formula & system & method & remark & result \\
\hline
OH-terminated amorphous SiO2 (4.1 OH nm⁻²) & etch step (*O)3SiF + HF(g) + iPrOH(g) → (*O)2SiF2 + *OH + CH3(CH(CH3)(OH))(g) (HF breaking the Si-O back bond, with iPrOH as the proton's relay), Si site, starting coordination 1 F (1.58 Å) + 3 O (1.60, 1.61, 1.63 Å), rupture of the 1.61 Å bond, lateral cell area 1.45 nm² & transition-state theory on RPBE//r²SCAN+rVV10 & r2SCAN+rVV10 missed its lab check on barriers; a higher saddle may lie on the way; one patch of a glass that a learned potential made; one site of one small amorphous model; the reference surface relaxed to a lower form; the surface is metastable, as it has a lower form & log₁₀ of the surface reaction rate constant k (s⁻¹) from the adsorbed state at 25 °C -7.8; log₁₀ of the surface reaction rate constant k (s⁻¹) from the adsorbed state at 250 °C 0.7; log₁₀ of the surface reaction rate constant k (s⁻¹) from the adsorbed state at 600 °C 5.3 \\
HfF4(100) surface & ligand transfer F* + In(CH3)3 → CH3* + InF(CH3)2, which hands CH3 to a top Hf atom (originally bonded to 6 F), lateral cell area of 1.52 nm² & transition-state theory on r²SCAN+rVV10 & this method missed its lab check on barriers; the products lie above the transition state & log10 k (k in s⁻¹) at 150 °C, starting from the adsorbed state 11.9; log10 k (k in s⁻¹) at 250 °C, starting from the adsorbed state 12.0; log10 k (k in s⁻¹) at 350 °C, starting from the adsorbed state 12.1 \\
a-Si3N4 with 4.3 NH2/nm² and 4.3 NH/nm² & etch step (*N)2(*NH)Si(NH2) + HF(g) + NH3(g) → (*N)2(*NH)SiF + NH3(g) + NH3(g) (HF replacing NH2, with NH3 as the proton's relay), at the Si atom initially coordinated to four N atoms at 1.71, 1.71, 1.81 and 1.85 Å, breaking the 1.71 Å bond, 1.16 nm² supercell & transition-state theory on RPBE//r²SCAN+rVV10 & r2SCAN+rVV10 missed its lab check on barriers; a proton is already shared or passed in the adsorbed state; its edge-sharing tetrahedra may be unusually reactive; one patch of a glass that a learned potential made; one site of one small amorphous model; the surface is metastable, as it has a lower form & log₁₀ of the surface reaction rate constant k (s⁻¹) from the adsorbed state at 25 °C -8.8; log₁₀ of the surface reaction rate constant k (s⁻¹) from the adsorbed state at 250 °C 0.9; log₁₀ of the surface reaction rate constant k (s⁻¹) from the adsorbed state at 600 °C 6.0 \\
clean Si0.5Ge0.5(001)-(2×1), coherently strained to the Si lattice constant (−2.0%) & reaction PH3(g) → PH2* + H* (dissociative adsorption; PH2 goes to the Si atom and H to the Ge atom) at the two atoms of one dimer (bare Si and bare Ge), 2.36 nm² slab cell & transition-state theory on RPBE//r²SCAN+rVV10 & r2SCAN+rVV10 missed its lab check on barriers; one random arrangement of the alloy & log10 k (s⁻¹) for barrier crossing from the adsorbed state, 800 °C 8.6; log10 k (s⁻¹) for barrier crossing from the adsorbed state, 1000 °C 9.2 \\
bare Cu(111) & reaction H2O → OH* + H* (dissociative adsorption), 0.88 nm² cell & transition-state theory on r²SCAN+rVV10 & this method missed its lab check on barriers & log10 k (s⁻¹) for barrier crossing from the adsorbed state, 300 °C 3.7; log10 k (s⁻¹) for barrier crossing from the adsorbed state, 400 °C 5.0 \\
LaF3(0001) surface & ligand transfer F* + AlCl2(CH3) → Cl* + AlFCl(CH3), which hands Cl to a top La atom (originally bonded to 9 F), lateral cell area of 1.33 nm² & transition-state theory on r²SCAN+rVV10 & this method missed its lab check on barriers; a higher saddle may lie on the way; a lower path may exist; other bonds change too; the products lie above the transition state & log10 k (k in s⁻¹) at 150 °C, starting from the adsorbed state 1.9; log10 k (k in s⁻¹) at 250 °C, starting from the adsorbed state 3.9; log10 k (k in s⁻¹) at 350 °C, starting from the adsorbed state 5.2 \\
Si(100)-(2×1) fully terminated by H–Si–Si–OH dimers, all oriented the same way along the row & reaction O-H* + ZrCp(NMe2)3 → O-Zr(C5H5)(NMe2)2* + HNMe2 (first ligand exchange), periodic cell with a 1.18 nm² cross section & transition-state theory on HSE06-D3(BJ)//r²SCAN+rVV10 & r2SCAN+rVV10 missed its lab check on barriers; a barrierless path may exist; the saddle may be that of another motion & log k (k in s⁻¹) for crossing the barrier from an intermediate, 100 °C 11.8; log k (k in s⁻¹) for crossing the barrier from an intermediate, 200 °C 12.0; log k (k in s⁻¹) for crossing the barrier from an intermediate, 300 °C 12.1; log k (k in s⁻¹) for crossing the barrier from an intermediate, 400 °C 12.2 \\
unpassivated Ta(110) surface & reaction SiH3(NiPr2) → SiH3* + NiPr2* (dissociative adsorption), 1.23 nm² slab cell & transition-state theory on RPBE//r²SCAN+rVV10 & r2SCAN+rVV10 missed its lab check on barriers; a barrierless path may exist; a lower path may exist & log10 k (s⁻¹) for barrier crossing from the adsorbed state, 100 °C 10.5; log10 k (s⁻¹) for barrier crossing from the adsorbed state, 200 °C 11.0; log10 k (s⁻¹) for barrier crossing from the adsorbed state, 300 °C 11.4; log10 k (s⁻¹) for barrier crossing from the adsorbed state, 400 °C 11.6 \\